[strained cells' stresses (r²SCAN)] orthorhombic CdSbAs in I2₁2₁2₁, temperature: 900, bands: hse06, carriers: holes, doping: 19: longitudinal elastic modulus (AMSET input) = 63 GPa